With DFT-r2SCAN, we obtain for an In atom (bonded to 6 O; 2.69 Å from the defect) at interstitial H (charge +1; as a hydroxyl; nearest metals In at 2.7 Å, Zn at 2.7 Å, In at 2.8 Å, In at 2.9 Å and In at 3.2 Å) in amorphous In-Zn-O with In:Zn = 5:1 (remark: not checked against measurements; a learned potential made the glass; includes a lasting rearrangement of the glass; without the cell's charged background, about 0.2 eV higher per unit of positive charge; with the core hole its sign may differ) a ΔEB(In 1s, initial state) with respect to the pristine-film In average of -0.41 eV and an In 1s binding energy shift without final-state effects, relative to the same atom in the absence of the defect of -0.01 eV.